Simulation summary

crystal & case & theory & remark & XPS chemical shift ΔE_b of the Zn 2p level relative to its mean in the defect-free film [eV] \\
\hline
low-density non-crystalline InGaZnO4 (mass density 5.24 g/cm³) & Zn atom (with a share of the trapped electrons; neighbours O at 2.01, 2.02 and 2.03 Å; nearest metal Zn at 2.56 Å; 1.86 Å from the defect) at an O vacancy holding one H (charge -1; as H on metal; the missing O was bonded to 1 In and 2 Zn; nearest metals In at 1.7 Å, Zn at 1.8 Å, Zn at 1.9 Å, Zn at 2.5 Å and Zn at 3.2 Å) & LAK ΔSCF on r²SCAN geometries & not checked against measurements; a learned potential made the glass; metals trap two of the electrons, and in HSE06 such forms are almost never as stable as charge +1; without the cell's charged background, about 0.2 eV higher per unit of positive charge & 0.12 \\